Crystal, Case, Functional, Remark, Result
Si(001)-(2×1) slab with the remaining surface sites passivated by hydrogen, "band of the Si-Si stretch of SiH3 bonded to Si (mixed with the motion of the slab's own bonds; one mode per cell) at the reacting site after the step Si2H6(g) → Si2H5* + H* (at the two atoms of one dimer (bare Si and bare Si)), simulation cell of 2.4 nm²", PBEsol, the product may have lower forms, harmonic vibrational frequency 404 cm^-1
α-quartz SiO2, "Zr on the Si site next to C on the O site, charge +2, C1 symmetry, local vibrational mode: the only one, mainly a stretch of O-C", PBEsol at r2SCAN's lattice, "its lab check passed, but had no case like this", harmonic frequency 1534 cm^-1